First-principles data

1. Ca8CuNi3 [Pm]: BEEF-vdW (remark: doubtful: it includes the strain energy of another functional's geometry) mixing energy relative to Ca2Ni and Ca2Cu in the Pnma structure -1.189 meV per atom